DFT results

r²SCAN run on CaZnSn (10-13) in P63/mmc finished: surface energy σ = 0.8 J/m²